Within r2SCAN+rVV10, Na1 P2 S6 Sb1 (P2₁, monoclinic) is found to have a bulk elastic modulus of 22 GPa. Within r2SCAN+rVV10, Bi2Ge2S5 (Pnma) is found to have a bulk elastic modulus of 30 GPa. Li1 Nb2 O5 (P1, triclinic) was studied in r2SCAN meta-GGA, where its bulk elastic modulus equals 129 GPa. Mg6 Mn1 O8 Zn1 (P4/mmm, tetragonal) was studied in r2SCAN+U, where its bulk elastic modulus equals 167 GPa. Nb5B6 (Cmmm) was studied in r2SCAN meta-GGA, where its bulk elastic modulus equals 280 GPa. orthorhombic lithium thioindate was studied in r2SCAN+rVV10, where its bulk elastic modulus equals 42 GPa. Within r2SCAN meta-GGA, In5 S7 (C2/m, monoclinic) is found to have a bulk elastic modulus of 44 GPa. Within r2SCAN+rVV10, Ba1 Te8 Zr4 (R3̄m, rhombohedral) is found to have a bulk elastic modulus of 28 GPa. RbNa3Ag8 (P3m1) was studied in r2SCAN meta-GGA, where its bulk elastic modulus equals 46 GPa. Al1 Au6 Mg8 (R3̄, rhombohedral) was studied in r2SCAN meta-GGA, where its bulk elastic modulus equals 78 GPa. Within DFT (PBEsol), Co4 Ge2 Si2 Zr3 (Immm, orthorhombic) is found to have a bulk elastic modulus of 187 GPa. Ca2 In1 Pd2 (C2/c, monoclinic) was studied in r2SCAN meta-GGA, where its bulk elastic modulus equals 64 GPa. Within r2SCAN meta-GGA, Hf2S (Pnnm) is found to have a bulk elastic modulus of 144 GPa. Within r2SCAN meta-GGA, CdZn3S4 (P-43m) is found to have a bulk elastic modulus of 73 GPa. ordered MgSe₀.₂S₀.₈ (I4/m, tetragonal) was studied in r2SCAN+rVV10, where its bulk elastic modulus equals 78 GPa. Within r2SCAN meta-GGA, potassium trisulfide (K₂S₃) (Cmc2₁, orthorhombic) is found to have a bulk elastic modulus of 19 GPa.